DFT results

When an O atom (bonded to 2 In and 2 Zn; 3.25 Å from the defect) at an O vacancy holding one H (charge +1; as H on metal; the missing O was bonded to 1 Ga and 2 Zn; nearest metals Ga at 1.8 Å, Zn at 2.0 Å, Zn at 2.3 Å, Zn at 2.9 Å and Zn at 3.2 Å) in non-crystalline In–Ga–Zn oxide with [In]:[Ga]:[Zn] = 5:1:3 is calculated with LAK on r²SCAN geometries (remark: such values missed their lab check; a learned potential made the glass), the ¹⁷O NMR quadrupolar coupling parameter C_Q is 2.78 MHz. We ran HSE06 on r²SCAN geometries on an O atom (bonded to 1 In and 2 Ga; to 2 In and 2 Ga without the defect; 2.61 Å from the defect) at an O vacancy holding two H (charge +2; as one H on metal and a hydroxyl; the missing O was bonded to 1 In and 3 Zn; nearest metals In at 2.0 Å, Zn at 2.1 Å, Zn at 2.3 Å, Zn at 2.8 Å and Zn at 3.1 Å) in non-crystalline In–Ga–Zn oxide with [In]:[Ga]:[Zn] = 3:1:1 (remark: such values missed their lab check; a learned potential made the glass) and found that its ¹⁷O NMR quadrupolar coupling parameter C_Q is 4.08 MHz. When an O atom (bonded to 1 Ga and 3 Zn; 2.89 Å from the defect) at an O vacancy holding two H (charge +2; as one H on metal and a hydroxyl; the missing O was bonded to 1 Ga and 2 Zn; nearest metals Ga at 2.1 Å, Zn at 2.2 Å, Zn at 2.5 Å, Zn at 3.3 Å and Ga at 3.9 Å) in low-density a-InGaZnO4 (ρ = 5.53 g/cm³) is calculated with DFT (r2SCAN) (remark: such values missed their lab check; a learned potential made the glass), the ¹⁷O NMR quadrupolar coupling parameter C_Q is -1.22 MHz and the η (EFG) is 0.57. When an O atom (bonded to 2 In, 1 Ga and 1 Zn; 2.64 Å from the defect) at an O vacancy holding one H (charge +1; as H on metal; the missing O was bonded to 2 In and 1 Zn; nearest metals In at 1.9 Å, Zn at 2.3 Å, In at 2.6 Å, Ga at 2.9 Å and Ga at 3.3 Å) in non-crystalline In–Ga–Zn oxide with [In]:[Ga]:[Zn] = 3:2:1 is calculated with DFT (r2SCAN) (remark: such values missed their lab check; a learned potential made the glass; includes a lasting rearrangement of the glass), the ¹⁷O NMR quadrupolar coupling parameter C_Q is -3.64 MHz and the η (EFG) is 0.67. We ran DFT (r2SCAN) on an O atom (bonded to 3 In and 1 Zn; 3.55 Å from the defect) at interstitial H (charge -1; as a hydroxyl; nearest metals In at 2.6 Å, In at 2.6 Å, In at 2.6 Å, In at 2.7 Å and In at 3.4 Å) in amorphous In-Ga-Zn oxide (In:Ga:Zn = 10:1:1) (remark: such values missed their lab check; a learned potential made the glass; it may ionize in a larger cell; metals trap two of the electrons, and in HSE06 such forms are almost never as stable as charge +1) and found that its ¹⁷O NMR quadrupolar coupling parameter C_Q is -1.15 MHz and its η (EFG) is 0.77. We ran r²SCAN with semicore states on an O atom (bonded to 3 In and 1 Zn at 1.98 to 2.31 Å) in amorphous In-Ga-Zn oxide (In:Ga:Zn = 2:1:1) (defect-free, quenched sample 7) (remark: such values missed their lab check; a learned potential made the glass) and found that its ¹⁷O NMR quadrupolar coupling parameter C_Q is -2.19 MHz. We ran DFT (r2SCAN) on an O atom (bonded to 2 In and 1 Ga; 3.24 Å from the defect) at interstitial H (charge -1; as H on metal; nearest metals Ga at 1.8 Å, In at 2.0 Å, In at 2.7 Å, In at 3.1 Å and In at 3.4 Å) in a-InGaO (In:Ga = 1:1) (remark: such values missed their lab check; a learned potential made the glass; usually not the lowest form at this charge; includes a lasting rearrangement of the glass) and found that its ¹⁷O NMR quadrupolar coupling parameter C_Q is 5.28 MHz and its η (EFG) is 0.31. When an O atom (bonded to 1 In and 3 Zn; 3.44 Å from the defect) at interstitial H (charge +1; as a hydroxyl; nearest metals Zn at 2.5 Å, Zn at 2.5 Å, Zn at 2.6 Å, Zn at 2.7 Å and Ga at 3.2 Å) in non-crystalline In–Ga–Zn oxide with [In]:[Ga]:[Zn] = 1:1:4 is calculated with DFT (r2SCAN) (remark: such values missed their lab check; a learned potential made the glass; the sign means little, as η is near 1), the ¹⁷O NMR quadrupolar coupling parameter C_Q is 2.66 MHz and the η (EFG) is 0.98. We ran HSE06 on r²SCAN geometries on an O atom (bonded to 2 In and 2 Zn at 1.98 to 2.16 Å) in amorphous In-Ga-Zn oxide (In:Ga:Zn = 3:1:2) (defect-free, quenched sample 4) (remark: such values missed their lab check; a learned potential made the glass) and found that its ¹⁷O NMR quadrupolar coupling parameter C_Q is -2.70 MHz. We ran LAK on r²SCAN geometries on an O atom (of a hydroxyl; neighbours Zn at 2.01 Å (which has 4 O), Zn at 2.23 Å (4 O), Zn at 2.32 Å (4 O), In at 2.47 Å (6 O); H at 0.989 Å; 0.99 Å from the defect) at an O vacancy holding two H (charge +2; as one H on metal and a hydroxyl; the missing O was bonded to 2 In and 2 Zn; nearest metals Zn at 1.8 Å, Zn at 2.3 Å, In at 2.5 Å, In at 2.6 Å and Zn at 2.8 Å) in a-InZnO (In:Zn = 1:3) (remark: such values missed their lab check; a learned potential made the glass) and found that its ¹⁷O NMR quadrupolar coupling parameter C_Q is -5.68 MHz and its η (EFG) is 0.52. We ran LAK on r²SCAN geometries on an O atom (bonded to 2 In and 1 Ga; 2.91 Å from the defect) at an O vacancy holding one H (charge -1; as H on metal; the missing O was bonded to 2 In and 2 Ga; nearest metals In at 1.5 Å, Zn at 1.7 Å, In at 2.3 Å, Ga at 2.8 Å and Ga at 3.7 Å) in non-crystalline In–Ga–Zn oxide with [In]:[Ga]:[Zn] = 4:2:3 (remark: such values missed their lab check; a learned potential made the glass; metals trap two of the electrons, and in HSE06 such forms are almost never as stable as charge +1) and found that its ¹⁷O NMR quadrupolar coupling parameter C_Q is 4.47 MHz. We ran r²SCAN with semicore states on an O atom (bonded to 2 In, 1 Ga and 1 Zn at 1.94 to 2.23 Å) in non-crystalline In–Ga–Zn oxide with [In]:[Ga]:[Zn] = 1:1:2 (defect-free, quenched sample 3) (remark: such values missed their lab check; a learned potential made the glass) and found that its ¹⁷O NMR quadrupolar coupling parameter C_Q is -3.66 MHz. When an O atom (bonded to 3 Zn; 3.95 Å from the defect) at interstitial H (charge +1; as a hydroxyl; nearest metals Zn at 2.5 Å, Zn at 2.5 Å, Zn at 2.7 Å, Zn at 2.9 Å and Zn at 3.2 Å) in a-GaZnO (Ga:Zn = 1:2) is calculated with LAK on r²SCAN geometries (remark: such values missed their lab check; a learned potential made the glass; includes a lasting rearrangement of the glass), the ¹⁷O NMR quadrupolar coupling parameter C_Q is 3.61 MHz. When an O atom (bonded to 3 Ga; 3.26 Å from the defect) at interstitial H (charge -1; as a hydroxyl; nearest metals Ga at 2.5 Å, Ga at 2.5 Å, Ga at 2.7 Å, Ga at 3.0 Å and Ga at 3.1 Å) in a-InGaO (In:Ga = 1:5) is calculated with HSE06 on r²SCAN geometries (remark: such values missed their lab check; a learned potential made the glass; metals trap two of the electrons, and in HSE06 such forms are almost never as stable as charge +1; includes a lasting rearrangement of the glass), the ¹⁷O NMR quadrupolar coupling parameter C_Q is 6.45 MHz. When an O atom (bonded to 1 In and 2 Ga at 1.84 to 2.22 Å) in a-InGaO (In:Ga = 3:1) (defect-free, quenched sample 4) is calculated with HSE06 on r²SCAN geometries (remark: such values missed their lab check; a learned potential made the glass), the ¹⁷O NMR quadrupolar coupling parameter C_Q is 5.59 MHz. When an O atom (bonded to 3 In and 1 Zn at 2.03 to 2.26 Å) in amorphous In-Ga-Zn oxide (In:Ga:Zn = 1:3:2) (defect-free, quenched sample 2) is calculated with r²SCAN with semicore states (remark: such values missed their lab check; a learned potential made the glass), the ¹⁷O NMR quadrupolar coupling parameter C_Q is -1.93 MHz.